| crystal | case | functional | shortest bond length Al-O [Å] | longest bond length Al-O [Å] | bond length Al-F (to the adsorbate) [Å] |
|---|---|---|---|---|---|
| bare, unpassivated (0001) surface of the α polymorph of Al2O3 | surface Al atom (bonded to 3 O, and to F of the adsorbate; 0.3 Å above the adsorbate-free surface's top heavy atom; one of 3 alike) beside intact adsorbed TaF5, coverage 0.73 × 10¹⁴ cm⁻² | r2SCAN+rVV10 | 1.70 | 1.80 | 1.79 |